DFT results

Within PBEsol ΔSCF on r²SCAN+rVV10 geometries, a surface Hf atom (bonded to 6 O, and to Cl of the adsorbate; 1.1 Å below the adsorbate-free surface's top heavy atom; one of 2 alike) beside intact adsorbed SiCl4 on bare monoclinic HfO2(001) (coverage 0.95 per nm²) (remark: its lab check passed, but had no case like this; the surface is metastable, as it has a lower form; at best metastable, as a reacted form is lower; less sure for a transition metal in a compound) is found to have an E_B(Hf 4f7/2) − E_B(substrate Hf 4f7/2) of 0.16 eV.